{"compound": "Fe6 Ge1 Mn1", "space_group": "P-6m2, no. 187", "system": "+1.2% uniaxial strain parallel to [11-20]", "method": "hybrid DFT (HSE06)", "calculated Eg [eV]": 0.00}
{"compound": "Li1 O2 Ta1", "space_group": "P63/mmc, no. 194", "method": "hybrid DFT (HSE06)", "calculated Eg [eV]": 2.73}
{"compound": "SnGe", "space_group": "C2/m", "system": "+1.6% biaxial strain in the (001) plane, other dimensions held", "method": "DFT (PBEsol)", "calculated Eg [eV]": 0.00}
{"compound": "4H-Ge", "space_group": "P63/mmc", "system": "+3% uniaxial strain along [0001], other dimensions held", "method": "DFT (PBEsol)", "calculated Eg [eV]": 0.00}
{"compound": "Sn1 Te2", "space_group": "Pa-3, no. 205", "method": "hybrid DFT (HSE06)", "calculated Eg [eV]": 0.00}
{"compound": "Cu4 Ge3 Sr1", "space_group": "P4/mmm, no. 123", "system": "in the unit cell of SrAg4Ge3", "method": "DFT (r2SCAN)", "calculated Eg [eV]": 0.00}
{"compound": "Cs4TiVF10", "space_group": "C2/m", "system": "on the lattice of Rb4TiVF10", "method": "hybrid DFT (HSE06)", "calculated Eg [eV]": 1.24}
{"compound": "Mg2BeS2Te", "space_group": "Cmc21", "method": "CAM-B3LYP", "calculated Eg [eV]": 6.77}
{"compound": "V6CoPd", "space_group": "Pm-3", "method": "HSE03", "calculated Eg [eV]": 0.00}
{"compound": "D019 WCo3", "space_group": "P63/mmc", "method": "DFT (LDA)", "calculated Eg [eV]": 0.00}
{"compound": "Al1 As2 In2 P1", "space_group": "P3m1, no. 156", "system": "3 GPa", "method": "MS1", "calculated Eg [eV]": 0.95}
{"compound": "Be2 Hg2 Mg1 Te5", "space_group": "R3m, no. 160", "system": "1 GPa", "method": "hybrid DFT (HSE06)", "calculated Eg [eV]": 1.42}